hybrid DFT (HSE06) run on (011)-oriented NiY2BaO5 surface (No. 71), outermost layer a half-occupied layer of Ba, subsurface O, from the bulk band edges finished: ionisation energy = 3.58 eV
hybrid DFT (HSE06) run on (011)-oriented C14H28Cu2O20 surface (No. 2), outermost layer H (out of H3O2), subsurface a half-occupied layer of O, 2 H (out of H4O), H, H2O (out of H4O), a half-occupied layer of O, CuO, O, H, H2O2 (out of H3O2) and H, from the bulk band edges finished: ionisation energy = 6.40 eV
r2SCAN+U run on (011)-oriented V2O3 surface (No. 45), outermost layer O, subsurface VO, O and 2 V, from the bulk band edges finished: ionisation energy = 4.27 eV
DFT (r2SCAN) run on Ba2CaPd3O6 (Fmmm), (111) surface, ending in O over CaPdO, from the bulk band edges finished: ionisation energy = 4.58 eV
r2SCAN+rVV10 run on In3AlSb4 (P-43m), (210) surface, ending in half a plane of In over Sb, from the bulk band edges finished: ionisation energy = 4.68 eV
hybrid DFT (HSE06) run on (110)-oriented GaZn2AgO4 surface (No. 121), outermost layer O, subsurface 2 Zn, from the bulk band edges finished: ionisation energy = 6.89 eV
DFT (r2SCAN) run on (001)-oriented AuCuSe4 surface (No. 11), outermost layer Se, subsurface Cu, from the bulk band edges finished: ionisation energy = 4.98 eV
r2SCAN+rVV10 run on (010)-oriented Cd4Te3Se surface (No. 25), outermost layer CdSe, subsurface CdTe, from the bulk band edges finished: ionisation energy = 5.54 eV
hybrid DFT (HSE06) run on (010)-oriented BeSiAsP surface (No. 9), outermost layer BeP, subsurface SiAs, from the bulk band edges finished: ionisation energy = 5.79 eV
r2SCAN+U run on (100)-oriented CrAlSbO6 surface (No. 102), outermost layer 3 O, subsurface AlCrSb, from the bulk band edges finished: ionisation energy = 8.02 eV
r2SCAN+rVV10 run on BaCaGeS4 (P21/m), (10-1) surface, ending in Ca over 3 S, from the bulk band edges finished: ionisation energy = 4.82 eV
DFT (r2SCAN) run on Sr2RhSbO6 (P21/c), (10-1) surface, ending in 2 O over O, from the bulk band edges finished: ionisation energy = 4.95 eV
DFT (r2SCAN) run on (0001)-oriented rhombohedral HoOF surface, outermost layer F, subsurface Ho, from the bulk band edges (remark: 4f levels left out) finished: ionisation energy = 6.86 eV
hybrid DFT (HSE06) run on (100)-oriented Ca2SrBa3Te6 surface (No. 12), outermost layer Te, subsurface BaCaTe, from the bulk band edges finished: ionisation energy = 4.91 eV
hybrid DFT (HSE06) run on (010)-oriented Ag2SO3 surface (No. 14), outermost layer Ag, subsurface Ag and O, from the bulk band edges finished: ionisation energy = 5.75 eV
r2SCAN+rVV10 run on C3H4KN7O (P21), (100) surface, ending in 2 H over CN (out of CH2N), half a plane of N4O2, C, 2 H (out of CH2N) and C, from the bulk band edges finished: ionisation energy = 6.16 eV
r2SCAN+U run on (01-12)-oriented HfCoF6 surface (No. 166), outermost layer a half-occupied layer of F, subsurface CoHfF4, from the bulk band edges finished: ionisation energy = 8.13 eV
DFT (r2SCAN) run on (010)-oriented UPt3Rb2S6 surface (No. 69), outermost layer a half-occupied layer of Rb, subsurface Rb, from the bulk band edges finished: ionisation energy = 2.83 eV
hybrid DFT (HSE06) run on (10-10)-oriented RbMgCO3F surface (No. 189), outermost layer O, subsurface Rb, from the bulk band edges finished: ionisation energy = 7.43 eV
DFT (r2SCAN) run on (10-10)-oriented Sn2HfBa3O9 surface (No. 164), outermost layer a half-occupied layer of O, subsurface BaSnO, 2 O and BaHfO, from the bulk band edges finished: ionisation energy = 6.40 eV
DFT (r2SCAN) run on (011)-oriented RuYCaSrO6 surface (No. 7), outermost layer a half-occupied layer of Y, subsurface CaO, from the bulk band edges finished: ionisation energy = 3.35 eV
DFT (r2SCAN) run on (110)-oriented ZnHg2S3 surface (No. 36), outermost layer HgZnS, subsurface S, from the bulk band edges finished: ionisation energy = 5.85 eV
hybrid DFT (HSE06) run on CaAg2F6 (P-1), (011) surface, ending in F over 2 F, from the bulk band edges finished: ionisation energy = 8.97 eV
r2SCAN+U run on (010)-oriented Sr2CoP2O8 surface (No. 14), outermost layer Sr, subsurface O, from the bulk band edges finished: ionisation energy = 5.38 eV